Computed values

crystal	space group	system	functional	remark	result
Si4O5N2 glass	-	reaction Si-N + H2 → Si-H + H-N of one molecule with one Si-N bond, 1.84 Å bond (chosen for low TS and low product), Si attacked with 3 O and 1 N neighbours, leaving N with 3 Si neighbours at 110° and 142° to the bond	transition-state theory on r2SCAN+rVV10	not checked against measurements; a learned potential made the glass; may be several orders of magnitude too high; no tunnelling or back reaction	log10(k/s⁻¹) at 25 °C, with the molecule already next to the bond -3.3; log10(r/s⁻¹) for the per-bond rate r at 25 °C and an equilibrium gas pressure of 1 bar -15.6
free-standing ZrO2 slab (parent phase: antipolar orthorhombic Pbca, orientation: (001), cation layers: 6)	-	indexed on a 10.1 × 5.3 × 5.1 Å cell, clean surfaces, 1 Al substituting for Zr and 1 interstitial H per 53 Å² cell, dopants in the surface cation layer	one-shot HSE06 on r2SCAN+rVV10 orbitals and geometries	the same calculation in r2SCAN+rVV10 missed its lab check; includes a lasting rearrangement of the host with the dopants in the middle; includes a rearrangement of a face with the dopants in the middle	segregation energy E_seg relative to the slab centre (negative = favourable) -1.575 eV per Al
gaseous GeH2(iBu)	-	name: dihydrido(isobutyl)germanium	G0W0@ωB97X-D3(BJ)//ωB97X-D3(BJ)	not checked against measurements	binding energy of the occupied level numbered 13 from the HOMO, degenerate sets counted once 17.0 eV; binding energy of the occupied level numbered 14 from the HOMO, degenerate sets counted once 17.6 eV; binding energy of the occupied level numbered 15 from the HOMO, degenerate sets counted once 18.9 eV; binding energy of the occupied level numbered 16 from the HOMO, degenerate sets counted once 22.3 eV; binding energy of the occupied level numbered 17 from the HOMO, degenerate sets counted once 25.5 eV
reaction Hf(NH2)CpCl3* → Hf(HCl)Cp(NH)Cl2* on Hf/N-terminated HfN(100)	-	-	harmonic transition-state theory on rev-vdW-DF2	this method missed its lab check on barriers; the path's real top is probably higher; probably too high; only an estimate, as no saddle converged	200 °C forward rate constant, log10(k/s⁻¹) -11.4; 300 °C forward rate constant, log10(k/s⁻¹) -6.8; 400 °C forward rate constant, log10(k/s⁻¹) -3.6
HfO2/SiO2 on Si0.75Ge0.25(001) strained to Si	-	Si atom (bonded to 1 O at 1.64 Å, 1 P at 2.33 Å and 2 Si at 2.33 to 2.35 Å; bonded to the added P; 0.7 Å into the Si0.75Ge0.25 from the Si0.75Ge0.25/SiO2 interface at the channel's lower face) at a Si dangling bond (backed by two Ge and one Si) with P in place of the Si (charge 0; 0.5 Å into the Si0.75Ge0.25 from the Si0.75Ge0.25/SiO2 interface at the channel's lower face) in a stack	DFT-HSE06	one small model of the interface; the alloy is an ordered stand-in	ground-state IAO charge of Si 0.66 e
Cr impurity at the Σ5 (310)[001] symmetric tilt grain boundary in face-centered cubic Ir	-	solute concentration at the boundary of 1 atom/0.94 nm²	DFT-r2SCAN	not checked against measurements	surface segregation energy from a substitutional site in bulk Ir, solute at its most stable site on either fracture surface (negative if bound) -0.25 eV
gaseous AlMe2(iPr)	-	name: isopropyldimethylaluminium	binary-encounter-Bethe (BEB) theory on G0W0 levels//ωB97X-D3(BJ)	not checked against measurements	electron-impact TICS at 10 eV 0.137 Å²; electron-impact TICS at 12 eV 0.760 Å²; electron-impact TICS at 15 eV 2.88 Å²; electron-impact TICS at 20 eV 7.56 Å²; electron-impact TICS at 30 eV 13.9 Å²; electron-impact TICS at 50 eV 18.5 Å²
AlMe2(OiPr) adsorbed on GaN(0001), with NH2 on three in four of the top Ga atoms and NH3 on the rest	-	undissociated, 0.95 molecules/nm²	r2SCAN+rVV10	the slab has an unscreened polarization field	surface distortion energy 0.71 eV; adsorbate deformation energy 0.86 eV; adsorbate-surface interaction energy E_int at the adsorbed geometry -3.10 eV; ΔEc,nl on adsorption (nonlocal dispersion term) -0.51 eV
InGaZnO4 in the amorphous phase	-	O atom (neighbours Ga at 1.94 Å (which has 5 O), Zn at 1.97 Å (4 O), In at 2.20 Å (5 O), In at 2.33 Å (4 O); 2.62 Å from the defect) at an O vacancy with one H 2.5 Å away (charge 0; as H on metal; the missing O was bonded to 2 In and 2 Zn; the metals nearest to the vacant site are In at 2.3 Å, Zn at 2.4 Å, Zn at 2.4 Å, In at 2.8 Å and Zn at 2.9 Å)	LAK on r2SCAN geometries	not checked against measurements; a learned potential made the glass; it may ionize in a larger cell; this form is never the stable one in HSE06	one-third of the trace of the ¹⁷O hyperfine tensor -97.0 MHz; ¹⁷O hyperfine coupling Axx (smallest-magnitude principal value) -89.0 MHz; principal value of A(¹⁷O) with the second-largest magnitude -90.0 MHz; principal ¹⁷O HFCC (largest in magnitude) -112 MHz
reaction Ru(cymene)(chd)* + O* → Ru(cyclo[C(CH(CH3)2)CHCHC(CH2)CHCH])(chd)* + OH* on Ru(0001) precovered with 5.0 O per nm²	-	1.59 nm² cell, chd: 1,3-cyclohexadiene, cymene: p-cymene	rev-vdW-DF2	this method missed its lab check on clean surfaces' barriers	ETS − EIS, with the reactants adsorbed separately as the initial state 1.32 eV
reconstructed clean m-HfO2(001) surface, subsequently with O exchanged for 2 Cl (2.8 per nm²)	-	recoil ejection of Hf from the surface, outward normal kick, Hf site with 4 Hf-O and 2 Hf-Cl bonds to the surface, 3.39 Å down from the uppermost atom, 1.06 nm² surface cell at 0 K	r2SCAN molecular dynamics	not checked against measurements	estimated kinetic energy of outward center-of-mass motion of escaped HfCl2O for a recoil of 16.03 eV 1.02 eV; estimated kinetic energy of outward center-of-mass motion of escaped HfCl2O for a recoil of 17.09 eV 1.96 eV; estimated kinetic energy of outward center-of-mass motion of escaped HfCl2O for a recoil of 20.19 eV 5.35 eV; estimated kinetic energy of outward center-of-mass motion of escaped HfCl2O for a recoil of 33.65 eV 16.51 eV
the gas-phase dissociative electron attachment e⁻ + SbCl2(NiPr2) → SbCl(NiPr2) + Cl⁻	-	-	r2SCAN-D4//ωB97X-D3(BJ)	not checked against measurements	thermochemical onset at 0 K -0.05 eV
(001)-oriented silicon (2×1 surface, bare apart from the active site)	-	band of the Si-H stretch of SiH bonded to two Ge and Si (one mode per cell) at the reacting site after the step SiH2* → SiH* + H* (bridging neighbouring atoms of two dimers in one row (Ge and Ge)), cell area 2.4 nm²	DFT-PBEsol	not checked against measurements; the product may have lower forms	integrated IR absorption intensity per cell, polarised along the surface normal 2.1 km/mol
single Pt adatom on the Pd(100) surface	-	-	r2SCAN+rVV10	this method missed its lab check on barriers; the slab's magnetism may be an artefact	Ed (hopping, easiest direction) 1.130 eV; adatom–substrate atom exchange barrier 0.787 eV
4H-silicon carbide	-	oxygen–titanium defect pair (O_{i}–Ti_{Si}), ground-state configuration in each charge state	DFT-r2SCAN	not checked against measurements	charge-state -2 relaxation volume, Fermi level pinned to the valence band edge 15.0 Å³; V_rel (q = -2, EF = CBM) 14.3 Å³; rate of change of the formation energy with equibiaxial tensile strain in (001), charge -2, Fermi level at the top of the valence band -333 meV/%; minimum ∂E_form/∂ε over orientations, uniaxial tension along [100] with lateral relaxation, charge state -2, Fermi level at Ev -138 meV/%; maximum strain derivative of the defect formation energy over orientations, uniaxial tension along [100], charge state -2, Fermi level at the VBM -125 meV/%
ordered Hf0.5Zr0.5O2	Pc	vacancy–strontium defect pair (VO–SrHf), polar orthorhombic phase, Hf and Zr in alternate (001) planes, charge +1, spin 1/2, on the O site with 2 Hf and 1 Zr at a mean 2.11 Å, about C1 symmetry, nucleus: O with 1 Hf at 2.11 Å, 2 Zr at 2.17 to 2.18 Å and 1 Sr at 2.72 Å, 2.67 Å from the atom with the most spin	r2SCAN on HSE06 geometries	this charge is never the stable one; in a test radical the isotropic part was over 25% off the all-electron value	¹⁷O isotropic hyperfine coupling constant -6.59 MHz; electron–nuclear dipolar coupling constant T for ¹⁷O (A∥ = A_iso + 2T) -4.06 MHz